Computed values

According to DFT (r2SCAN), an O atom (bonded to 3 In and 1 Zn at 2.12 to 2.21 Å) in amorphous 1:1:2 indium-gallium-zinc oxide (undefected host, quenched structure no. 6) (remark: such values missed their lab check; a learned potential made the glass) has an oxygen-17 quadrupolar coupling C_Q of 2.64 MHz and an electric field gradient asymmetry parameter of 0.35. At the LAK on r2SCAN geometries level, an O atom (bonded to 2 In and 1 Ga at 1.83 to 2.17 Å) in a-In-Ga-O (cation ratio In:Ga = 1:1) (undefected host, quenched structure no. 3) (remark: such values missed their lab check; a learned potential made the glass) shows an oxygen-17 quadrupolar coupling C_Q of 4.50 MHz. According to LAK on r2SCAN geometries, an O atom (bonded to 2 In, 1 Ga and 1 Zn; 3.03 Å from the defect) at an O vacancy (charge 0; the missing O was bonded to 1 In and 3 Zn; nearest metals Zn at 1.6 Å, In at 1.6 Å, Zn at 2.3 Å, Zn at 3.0 Å and Zn at 3.1 Å) in low-density amorphous InGaZnO4 (4.75 g/cm³) (remark: such values missed their lab check; a learned potential made the glass; includes a lasting rearrangement of the glass) has an oxygen-17 quadrupolar coupling C_Q of 3.40 MHz. According to HSE06 on r2SCAN geometries, an O atom (bonded to 1 In, 1 Ga and 1 Zn; 2.73 Å from the defect) at an O vacancy holding two H (charge +2; as one H on metal and a hydroxyl; the missing O was bonded to 1 In, 1 Ga and 1 Zn; nearest metals Ga at 1.8 Å, Zn at 2.1 Å, In at 2.1 Å, Ga at 3.0 Å and Zn at 3.6 Å) in amorphous 2:1:1 indium-gallium-zinc oxide (remark: such values missed their lab check; a learned potential made the glass; includes a lasting rearrangement of the glass) has an oxygen-17 quadrupolar coupling C_Q of 3.87 MHz. At the HSE06 on r2SCAN geometries level, an O atom (bonded to 1 In and 3 Zn; 3.94 Å from the defect) at interstitial H (charge +1; as a hydroxyl; nearest metals Zn at 2.4 Å, Zn at 2.5 Å, Zn at 2.5 Å, Zn at 2.6 Å and Ga at 2.8 Å) in amorphous 1:3:6 indium-gallium-zinc oxide (remark: such values missed their lab check; a learned potential made the glass) shows an oxygen-17 quadrupolar coupling C_Q of -3.81 MHz. According to LAK on r2SCAN geometries, an O atom (bonded to 2 In and 1 Zn; to 2 In and 2 Zn without the defect; 1.64 Å from the defect) at interstitial H (charge -1; as a hydroxyl; nearest metals In at 2.6 Å, In at 2.8 Å, Zn at 2.8 Å, In at 2.9 Å and Zn at 3.0 Å) in amorphous 4:2:3 indium-gallium-zinc oxide (remark: such values missed their lab check; a learned potential made the glass; it may ionize in a larger cell; metals trap two of the electrons, and in HSE06 such forms are almost never as stable as charge +1) has an oxygen-17 quadrupolar coupling C_Q of -3.24 MHz. At the HSE06 on r2SCAN geometries level, an O atom (bonded to 3 In and 1 Ga at 1.88 to 2.22 Å) in amorphous In-Ga-Zn oxide (In:Ga:Zn = 1:2:1) (defect-free, quenched sample 4) (remark: such values missed their lab check; a learned potential made the glass; the sign means little, as η is near 1) shows an oxygen-17 quadrupolar coupling C_Q of -2.20 MHz. According to DFT (r2SCAN), an O atom (bonded to 2 In and 2 Ga at 1.82 to 2.62 Å) in a-In-Ga-O (cation ratio In:Ga = 1:2) (undefected host, quenched structure no. 2) (remark: such values missed their lab check; a learned potential made the glass; the sign means little, as η is near 1) has an oxygen-17 quadrupolar coupling C_Q of -3.43 MHz and an electric field gradient asymmetry parameter of 0.95.